monoclinic Sr2V(PO4)3 (space group C2/c)
functional: r²SCAN
mean Bader basin volume V_Bader of Sr: 17.4 Å3
mean Bader basin volume V_Bader of V: 6.2 Å3
mean Bader basin volume V_Bader of P: 2.9 Å3
mean Bader basin volume V_Bader of O: 15.5 Å3

monoclinic K2NaInCl4 (space group P2/m)
functional: r2SCAN+rVV10
mean Bader basin volume V_Bader of K: 21.0 Å3
mean Bader basin volume V_Bader of Na: 10.2 Å3
mean Bader basin volume V_Bader of In: 29.9 Å3
mean Bader basin volume V_Bader of Cl: 36.8 Å3

triclinic C8H8Ag2N4O5S (space group P-1)
functional: r2SCAN+rVV10
mean Bader basin volume V_Bader of Ag: 20.2 Å3
mean Bader basin volume V_Bader of C: 9.6 Å3
mean Bader basin volume V_Bader of O: 15.8 Å3
mean Bader basin volume V_Bader of N: 11.7 Å3
mean Bader basin volume V_Bader of H: 3.9 Å3
mean Bader basin volume V_Bader of S: 3.5 Å3

monoclinic C17H12O3S (space group P2_1)
functional: r2SCAN+rVV10
mean Bader basin volume V_Bader of C: 9.9 Å3
mean Bader basin volume V_Bader of H: 6.1 Å3
mean Bader basin volume V_Bader of O: 16.1 Å3
mean Bader basin volume V_Bader of S: 26.1 Å3

trigonal K2Ga4O7 (space group P-31m)
functional: r²SCAN
mean Bader basin volume V_Bader of K: 16.3 Å3
mean Bader basin volume V_Bader of Ga: 7.7 Å3
mean Bader basin volume V_Bader of O: 13.0 Å3

tetragonal Ba2SrAg3O6 (space group P4/mmm)
functional: r²SCAN
mean Bader basin volume V_Bader of Ag: 19.8 Å3
mean Bader basin volume V_Bader of Ba: 25.4 Å3
mean Bader basin volume V_Bader of Sr: 15.6 Å3
mean Bader basin volume V_Bader of O: 13.5 Å3

tetragonal AgBiF4 (space group I4_1md)
functional: r²SCAN
mean Bader basin volume V_Bader of Ag: 21.8 Å3
mean Bader basin volume V_Bader of Bi: 18.2 Å3
mean Bader basin volume V_Bader of F: 17.3 Å3

CrAs4 (space group C2/c)
functional: r²SCAN
mean Bader basin volume V_Bader of Cr: 11.6 Å3
mean Bader basin volume V_Bader of As: 22.3 Å3

GdNi12B6 (space group Cmc21)
functional: r²SCAN
mean Bader basin volume V_Bader of Gd: 16.6 Å3
mean Bader basin volume V_Bader of Ni: 10.5 Å3
mean Bader basin volume V_Bader of B: 7.7 Å3

Y2HfN3 (space group I4/mmm)
functional: r²SCAN
mean Bader basin volume V_Bader of Y: 12.6 Å3
mean Bader basin volume V_Bader of Hf: 11.9 Å3
mean Bader basin volume V_Bader of N: 14.6 Å3

tetragonal CuFeI4 (space group I-4)
functional: r2SCAN+U+rVV10
mean Bader basin volume V_Bader of Cu: 16.2 Å3
mean Bader basin volume V_Bader of Fe: 14.4 Å3
mean Bader basin volume V_Bader of I: 44.8 Å3

orthorhombic MgCd2MnTe4 (space group Pmm2)
functional: r2SCAN+rVV10
mean Bader basin volume V_Bader of Mg: 7.6 Å3
mean Bader basin volume V_Bader of Cd: 24.3 Å3
mean Bader basin volume V_Bader of Mn: 17.4 Å3
mean Bader basin volume V_Bader of Te: 48.3 Å3

trigonal FrK2Yb(PO4)2 (space group P-3m1)
functional: r²SCAN
mean Bader basin volume V_Bader of Fr: 35.4 Å3
mean Bader basin volume V_Bader of K: 19.0 Å3
mean Bader basin volume V_Bader of Yb: 12.1 Å3
mean Bader basin volume V_Bader of P: 2.8 Å3
mean Bader basin volume V_Bader of O: 16.3 Å3

orthorhombic RaCaMgBi2 (space group Cmc2_1)
functional: r2SCAN+rVV10
mean Bader basin volume V_Bader of Ra: 36.3 Å3
mean Bader basin volume V_Bader of Ca: 15.9 Å3
mean Bader basin volume V_Bader of Mg: 8.8 Å3
mean Bader basin volume V_Bader of Bi: 59.2 Å3

CoN (space group F-43m)
functional: r²SCAN
mean Bader basin volume V_Bader of Co: 9.0 Å3
mean Bader basin volume V_Bader of N: 10.2 Å3

trigonal ordered Hf0.5Ti0.5P (space group P-3m1)
functional: r²SCAN
mean Bader basin volume V_Bader of Hf: 13.0 Å3
mean Bader basin volume V_Bader of Ti: 9.8 Å3
mean Bader basin volume V_Bader of P: 22.1 Å3

monoclinic Hf3Mn2Ga4 (space group C2/m)
functional: r²SCAN
mean Bader basin volume V_Bader of Hf: 15.5 Å3
mean Bader basin volume V_Bader of Mn: 15.1 Å3
mean Bader basin volume V_Bader of Ga: 19.0 Å3

tetragonal BaHgIn3 (space group I4mm)
functional: r²SCAN
mean Bader basin volume V_Bader of Ba: 29.7 Å3
mean Bader basin volume V_Bader of Hg: 31.4 Å3
mean Bader basin volume V_Bader of In: 28.7 Å3

BiAlSe2 (space group R-3m)
functional: r2SCAN+rVV10
mean Bader basin volume V_Bader of Bi: 33.7 Å3
mean Bader basin volume V_Bader of Al: 5.2 Å3
mean Bader basin volume V_Bader of Se: 30.1 Å3

monoclinic Y4TiO4Se4 (space group C2/m)
functional: r²SCAN
mean Bader basin volume V_Bader of Y: 13.6 Å3
mean Bader basin volume V_Bader of Ti: 8.6 Å3
mean Bader basin volume V_Bader of O: 12.4 Å3
mean Bader basin volume V_Bader of Se: 33.9 Å3

orthorhombic Fe3Ta2Se8 (space group Pbam)
functional: r²SCAN
mean Bader basin volume V_Bader of Fe: 12.3 Å3
mean Bader basin volume V_Bader of Ta: 13.2 Å3
mean Bader basin volume V_Bader of Se: 27.9 Å3

monoclinic Ti4AsTe5 (space group C2/m)
functional: r²SCAN
mean Bader basin volume V_Bader of Ti: 11.1 Å3
mean Bader basin volume V_Bader of As: 25.4 Å3
mean Bader basin volume V_Bader of Te: 34.8 Å3

monoclinic KLiPaSe3 (space group P2_1/m)
functional: r2SCAN+rVV10
mean Bader basin volume V_Bader of K: 22.1 Å3
mean Bader basin volume V_Bader of Li: 3.6 Å3
mean Bader basin volume V_Bader of Pa: 21.6 Å3
mean Bader basin volume V_Bader of Se: 40.1 Å3

monoclinic In(TeO3)Br (space group P2_1/c)
functional: r2SCAN+rVV10
mean Bader basin volume V_Bader of In: 12.3 Å3
mean Bader basin volume V_Bader of Te: 17.5 Å3
mean Bader basin volume V_Bader of Br: 33.2 Å3
mean Bader basin volume V_Bader of O: 13.5 Å3